Computed values

r2SCAN+rVV10 gives a surface O atom (bonded to Si, and to Ni of the adsorbate; level with the adsorbate-free surface's top heavy atom) beside the adsorbed product of the step O-H* + NiCp2 → O-Ni(C5H5)* + CpH on low-cristobalite SiO$_{2}$ (101) facet terminated by single silanols at 4.9/nm² (adsorbate coverage of 0.61 per nm²) (remark: the product may have lower forms) a d(O–Si) of 1.61 Å and an O–Ni bond length to the adsorbate of 1.81 Å.

HSE06 gives silver substituting for aluminum in AlN (total magnetic moment 3 μB for q = +1 and 2 μB for q = 0) (remark: such values missed their lab check) an E$_{rel}$ (q = +1, from the q = 0 geometry) of 0.48 eV, a mean number of phonons emitted (Huang–Rhys factor) on relaxing in charge state +1 from the charge 0 geometry of 8.0, an effective phonon energy at charge +1, +1/0 configuration coordinate of 45 meV, an E$_{rel}$ (q = 0, from the q = +1 geometry) of 0.50 eV, a mean number of phonons emitted (Huang–Rhys factor) on relaxing in charge state 0 from the charge +1 geometry of 8.0 and an effective phonon energy at charge 0, +1/0 configuration coordinate of 47 meV.

r2SCAN+rVV10 gives the etch step *Al + *OH + HF(g) + H2O(g) → *Al-F + H2O(g) + H2O(g) (HF turning OH into H2O, with H2O as the proton's relay) on α-Al$_{2}$O$_{3}$(0001) (hydroxylated, 15.3 μ-OH nm⁻²) (simulation cell with a 1.37 nm² cross-section parallel to the surface) an Al-F separation at the saddle point (bond formed in the reaction) of 1.99 Å, a O-H distance at the transition state (a bond that the reaction forms, shorter of two) of 1.01 Å, a O-H distance at the transition state (a bond that the reaction forms, longer of two) of 1.04 Å, a F-H separation at the saddle point (bond broken in the reaction) of 1.40 Å, an O-H separation at the saddle point (bond broken in the reaction) of 1.58 Å and a r‡(O-Al), shorter of two cleaved bonds of 1.91 Å.

HSE06 gives a calcium–nitrogen defect pair (Ca$_\text{Y}$–N$_\text{O}$) in bixbyite O$_{3}$Y$_{2}$ (charge -1, spin 1/2, on the Y site with 6 O at a mean 2.28 Å, about C1 symmetry, nucleus: N with 3 Y at 2.27 to 2.34 Å and 1 Ca at 2.51 Å, part of the defect and with the most spin) a ¹⁴N HFC principal value A$_{ii}$ (lowest in magnitude) of -23.6 MHz, an intermediate-magnitude principal value of the ¹⁴N hyperfine tensor of -24.5 MHz, a ¹⁴N HFC tensor principal value of greatest magnitude of 84.5 MHz and a core polarisation term of the ¹⁴N isotropic HFCC of -37.0 MHz.

DD-PBE0 on HSE06 geometries gives sulfur substituting for oxygen in baddeleyite (O$_{2}$Zr) (charge +1, spin 1/2, on the O site with 3 Zr at a mean 2.09 Å, about C1 symmetry, nucleus: Zr with 6 O at 2.06 to 2.27 Å and 1 S at 2.45 Å, 2.45 Å from the atom with the most spin) (remark: this charge is never the stable one; the isotropic part is numerically unsure by about 3 MHz; the isotropic part lacks core polarization) a ⁹¹Zr isotropic hyperfine coupling constant of -5.62 MHz.

transition-state theory on PBEsol predicts that a single ruthenium adatom at a B step with a triangular microfacet on Ru(0001), with Ni in every third edge site (remark: the same calculation in r2SCAN+rVV10 missed its lab check on barriers; a lower route may have been missed; functionals disagree on its spin; the added element's arrangement is assumed) has a jump rate per path parallel to the step at its foot, 25 °C of 0.35 s⁻¹, a jump rate per path parallel to the step at its foot, 100 °C of 120 s⁻¹, a jump rate per path parallel to the step at its foot, 250 °C of 92000 s⁻¹ and a jump rate per path parallel to the step at its foot, 400 °C of 3.6e+06 s⁻¹.

HSE06 gives Sr and Hf co-doped wurtzite GaN (8.33% and 8.33% of cation sites, respectively) (unstressed, disorder represented by a single Ga$_{40}$Sr$_{4}$Hf$_{4}$N$_{48}$ quasirandom cell) (remark: not checked against measurements) a static dielectric constant perpendicular to c at fixed strain of 10.34 and a low-frequency dielectric constant for E ∥ c, clamped cell of 12.23.

r2SCAN predicts that an In atom (bonded to 5 O; 2.94 Å from the defect) at interstitial H (charge -1; as a hydroxyl; nearest metals Zn at 2.4 Å, Zn at 2.4 Å, Ga at 2.8 Å, In at 2.9 Å and Ga at 3.0 Å) in amorphous 2:1:1 indium-gallium-zinc oxide (remark: not checked against measurements; a learned potential made the glass; it may ionize in a larger cell; metals trap two of the electrons, and in HSE06 such forms are almost never as stable as charge +1; without the cell's charged background, about 0.2 eV higher per unit of positive charge; with the core hole its sign may differ) has an initial-state chemical shift of the In 1s binding energy from its mean in the defect-free film of 0.08 eV and an initial-state ΔBE(In 1s) vs. the same atom without the defect of 0.08 eV.

r2SCAN with a full core hole predicts that an O atom (of a hydroxyl; neighbours Ga at 1.93 Å (which has 4 O), In at 2.36 Å (6 O), Zn at 2.44 Å (5 O); H at 0.967 Å; 0.97 Å from the defect) at interstitial H (charge +1; as a hydroxyl; nearest metals Ga at 2.5 Å, Zn at 2.7 Å, In at 2.9 Å, Ga at 3.0 Å and In at 3.0 Å) in amorphous InGaZnO4 of low density (5.24 g/cm³) (1 eV broadening, energy scale calibrated to ZnO's measured peak) (remark: not checked against measurements; a learned potential made the glass) has an O K-edge σ$_{abs}$ at peak 1 of 3 of 1.14 Mb, an O K-edge XANES peak height (absolute cross section, 2nd of 3 peaks) of 1.06 Mb and an O K-edge XANES peak cross-section (peak 3 of 3) of 0.36 Mb.

r2SCAN predicts that aluminum at the coincidence-lattice interface of molybdenum (110) with the nitrogen-terminated (0001) face of WC-type TaN (lowest-energy site, one solute atom per 1.05 nm², 15:14 surface unit cell match, twist angle 0.4°, TaN strain 1.4% and -0.7%) (remark: an idealized interface, with no sites tried inside the TaN) has a closest Al-Mo separation at the solute atom of 2.69 Å, a Bader charge of the Al solute of 1.04 e, an atomic magnetic moment of the Al solute, Hirshfeld partitioning of 0.00 Bohr magnetons and a V$_{Voronoi}$ of the Al solute of 16.2 Å^3.

HISS gives carbon substituting for silicon in beta-N$_{4}$Si$_{3}$ (total magnetic moment 0 μB for q = 0 and 1 μB for q = -1) (remark: one charge is never the lowest (negative U); such values missed their lab check) a vertical excitation energy from the defect level to the CBM, initial charge state -1 of 3.72 eV and a photon energy of vertical emission on hole capture at charge -1, if radiative of 2.90 eV.

HSE06 on r2SCAN+rVV10 geometries predicts that non-polar orthorhombic (Pbcn) HfO2 with Ba on 6.25% of the cation sites and W on 6.25% of the cation sites (stress-free, one quasi-random Hf28Ba2W2O64 cell) (remark: not checked against measurements) has a relative energy (polar Pca2_1 phase = 0) of -42.7 meV per formula unit.

r2SCAN ΔSCF on HSE06 geometries gives a Zn atom (bonded to 3 O at 1.90 to 2.07 Å and 1 N at 2.00 Å; bonded to the added N; 1.1 Å into the amorphous InGaZnO4 from the interface) at an O vacancy with added N (charge -1; at the interface) in a stack of amorphous InGaZnO$_{4}$ with an amorphous SiO$_{2}$ overlayer (remark: atoms' shifts narrowly missed their lab check; one small model of the interface; includes a wider rearrangement of the stack) a ΔE$_{B}$(Zn 2p) relative to the same atom in the defect-free system of -0.37 eV.

harmonic transition-state theory on RPBE//rev-vdW-DF2 gives the reaction Al(N(CH3)2)3* → Al(N(CH3)2)2* + N(CH3)2* on Al-terminated θ-CuAl2(001) precovered with 2.2 Me-amd per nm² (1.83 nm² cell, Me-amd: N,N'-dimethylacetamidinate) (remark: the layer rearranges into a higher form than its reference, and a lower one may exist; the layer has a lower arrangement that the search missed; may be too fast, as any rise to the separated fragments isn't counted; the reactant is unbound in this method, so this means little) a log10 k$_{fwd}$ (s⁻¹) at 200 °C of 0.3, a log10 k$_{fwd}$ (s⁻¹) at 300 °C of 2.6 and a log10 k$_{fwd}$ (s⁻¹) at 400 °C of 4.2.

rev-vdW-DF2 gives atomic H adsorbed on Si-terminated MnP-type RhSi(011) (axes b < a < c) precovered with 15.2 H per nm² (1.58 nm² cell) (remark: this method missed its lab check on clean surfaces) an E$_{form}$ (ref. H$_{2}$(g)) of 0.07 eV and a ΔE$_{ads}$ relative to the clean surface (positive = weaker adsorption) of 0.35 eV.

RPBE on r2SCAN geometries gives iron substituting for hafnium in hexagonal B$_{2}$Hf [P6/mmm] (remark: not checked against measurements; may not be converged with the cell's size) a solution energy of Fe relative to bulk Fe and bulk Hf of 3.61 eV.